Calculations on yttrium zirconium nitride (Y₁₇Zr₂N₂₁) (space group C2/m, monoclinic) with r2SCAN meta-GGA yield a volume of 14 Å³/atom.
With the study of doping limits (r2SCAN, against HSE06's band edges), we obtain for Hg4SeS3 (space group P-43m) a p-type doping limit above the valence-band top of 0.09 eV and a n-type doping limit below the conduction-band bottom of -1.14 eV.
Calculations on intermetallic Co₃Al₄ (space group Ia3̄d, cubic) with r2SCAN meta-GGA yield a shear modulus of 106 GPa and a Young's modulus of 262 GPa.
With r2SCAN+rVV10, we obtain for the neutral Vac(Se) defect in radium mercury selenide (Ra₉Hg₂Se₉) (space group I4/mmm, tetragonal) (Se-rich growth conditions) a formation energy of 3.5 eV.
Calculations on a B₂C₅V₂W₄(101̄6) slab (space group P6̄m2, hexagonal) with r2SCAN meta-GGA yield a surface energy of 3.3 J/m2.
With DFT-LDA, we obtain for pyrochlore O₁₃Pb₄Ru₄ (compare: elements) a volume in LDA of 12.31 Å³ per atom, a formation energy in LDA of -1.419 eV per atom and a largest moment on an atom in LDA of 0.00 μB.
With r2SCAN meta-GGA, we obtain for lanthanum nickel germanide (LaNiGe₃) (space group I4mm, tetragonal) a magnetic moment of 0.0 μB/atom.
Calculations on bismuth magnesium oxide (Bi₂MgO₆) (space group P3̄1m, trigonal) with r2SCAN meta-GGA yield a volume of 13 Å³/atom.
Calculations on a (010)-oriented surface of lead rhodium sulfide (Pb₁₅RhS₃₂) (space group P1, triclinic) with r2SCAN meta-GGA yield a surface energy of 0.3 J/m2.
Calculations on intermetallic WIr₃ (space group Pmmn, orthorhombic) with r2SCAN meta-GGA yield a density of 21.80 g/cm³, an energy above competing phases of 28 meV/atom, a cohesive energy of 7.67 eV/atom and a states at Fermi level of 0.53 per eV per atom.
Calculations on AlTi6O3 (space group P63/mmc) with r2SCAN meta-GGA yield a density of 4.85 g/cm³, an energy above competing phases of 23 meV/atom, a cohesive energy of 5.86 eV/atom and a states at Fermi level of 0.25 per eV per atom.
With r2SCAN meta-GGA, we obtain for silver nickel oxide (AgNiO₂) (space group Cm, monoclinic) a density of 6.79 g/cm³, an energy above competing phases of 77 meV/atom, a cohesive energy of 4.03 eV/atom and a states at Fermi level of 0.09 per eV per atom.
Calculations on the (001) surface of Ag2BiIF4 (space group P4/mmm) with r2SCAN meta-GGA (remark: may be polar) yield a surface energy of 0.9 J/m2.
With r2SCAN meta-GGA, we obtain for ordered Ge₀.₅Si₀.₅SbAs (space group Pnma, orthorhombic) a volume of 28 Å³/atom.
With HSE06+D3, we obtain for Cs4K3NaW4S16 (space group P1) a theoretical least direct gap of 2.65 eV, a theoretical band gap with spin-orbit coupling of 2.64 eV, a density of 4.00 g/cm³ and an energy above competing phases of 21 meV/atom.
Calculations on barium magnesium molybdenum sulfide (BaMgMo₆S₈) (space group P1, triclinic) with r2SCAN+rVV10 yield a formation energy of -1.1 eV/atom.
Calculations on the (105) surface of V2W (space group I4/mmm) with r2SCAN meta-GGA yield a work function of 4.3 eV.
Calculations on a neutral Ga vacancy in Gd16Ga8O35 (space group P1) with r2SCAN meta-GGA yield a change of the net moment by a vacancy of 1 μB.
With DFT (PBEsol), we obtain for BaFO₄PZn (space group P2₁/c, monoclinic) a formation energy of -2.6 eV/atom.
With r2SCAN meta-GGA, we obtain for Al₄Cu₄Mg₇PtSe₁₆ (space group P4̄, tetragonal) a formation energy of -1.0 eV/atom.
With PBE0, we obtain for Tl11CuPa4F32 (space group Cm) a theoretical band gap of 4.0 eV.
Calculations on GeNb₂S₄ (space group Pmma, orthorhombic) with r2SCAN+rVV10 yield a magnetic moment of 0.0 μB/atom.
With r2SCAN meta-GGA, we obtain for actinium iron silicide (AcFe₉Si₄) (space group P6₃/mmc, hexagonal) a formation energy of -0.3 eV/atom.
With r2SCAN meta-GGA, we obtain for CuTi40C10N25 (space group C2/m) (no spin) a formation energy of -1.6 eV/atom.